Calculated properties

crystal, space group, case, theory, remark, result, measured
SiGe, "P21/m, monoclinic", biaxial ε∥ = +2% in (001) ∥ {110}_cubic, HSE06@PBE, -, computed maximum gap around the Fermi energy 0.906 eV; computed energy gap between occupied and unoccupied states 0.906 eV, "Si0.5Ge0.5 (alloy, amorphous): optical gap 1.45 eV (film, hydrogenated a-Si,Ge:H, about 50 at.% Ge, glow discharge, Tauc plot)"
β-CaSiO3, "P-1, triclinic", "neutral V_O defect (site 1 of 9), supercell of 30 atoms", HSE06@PBE, -, computed maximum gap around the Fermi energy 5.567 eV; computed energy gap between occupied and unoccupied states 5.567 eV, -
SnC, "R3m, rhombohedral", "Ga_Sn defect (site 5 of 7), 4.76% Ga-doped", PBEsol, -, computed maximum gap around the Fermi energy 0.730 eV; computed energy gap between occupied and unoccupied states 0.000 eV, -
LiAlS2, "R3m, rhombohedral", "Sn_Al defect, on 1 of 7 sublattice sites", rSCAN, -, computed maximum gap around the Fermi energy 1.127 eV; computed energy gap between occupied and unoccupied states 0.414 eV, -
Li8SnO6, "R-3, rhombohedral", -, revTPSS, -, computed maximum gap around the Fermi energy 4.205 eV; computed energy gap between occupied and unoccupied states 4.205 eV, -
ZrSnS4, "P3m1, trigonal", "N_S defect (site 3 of 8), on 1 of 24 sublattice sites", HSE06@PBE, doubtful, computed maximum gap around the Fermi energy 1.230 eV; net magnetic moment of the simulation cell (spin only) 1 Bohr magnetons, -
Si2GeO6, C2, "neutral O vacancy (site 3 of 3), 54-atom cell", PBE0@PBE, -, computed maximum gap around the Fermi energy 6.488 eV; computed energy gap between occupied and unoccupied states 6.488 eV, -
La2Y2N3F3, "Pm, monoclinic", "Sr_La defect (next to 4 F and 3 N), 12.5% Sr-doped", PBEsol, -, computed maximum gap around the Fermi energy 1.179 eV; computed energy gap between occupied and unoccupied states 0.000 eV, -